DFT results

compound  symmetry  case  functional  remark  result
triclinic Ge5Si10Sn  P1, #1  -  GGA-PBEsol  -  volume 21.7 Å³ per atom
monoclinic Ge2PbSi  Cm, #8  50% unlike-species pairs, P1 ordering  GGA-PBEsol  doubtful: it includes the strain energy of another functional's geometry  E − E(Cm ordering) 44.52 meV/atom
RhCo4Ni  P3m1  +1.5% uniaxial strain along [1-100]  PET-OMat-S (machine-learned potential)  -  strain energy per atom 2.225 meV/atom; uniaxial stress (tension positive) 4.054 GPa
cubic AlInO3  Pm-3m, #221  -  GGA-PBE  -  ΔHf -1.84 eV atom⁻¹